Formula, Symmetry, Case, Functional, Remark, Electron affinity χ [eV]
tetragonal Ag2 Al1 Ga1 Te4 (101), I-4, "outermost layer Ag, subsurface Te, Ag, Te and Ga, from the bulk band edges", HSE06, -, 3.73
rhombohedral La1 O6 Rh1 Sr3 (11-20), R-3c, "outermost layer 2 Sr, subsurface 2 O, from the bulk band edges", r2SCAN, -, 0.50
monoclinic Al2 Cu2 S3 Se1 (001), C2, "outermost layer Cu, subsurface Se, from the bulk band edges", r2SCAN, -, 3.27
tetragonal neodymium oxychloride (NdOCl), P4/nmm, "(103) slab, outermost layer Cl, subsurface NdO, from the bulk band edges", r2SCAN, 4f levels left out, 1.40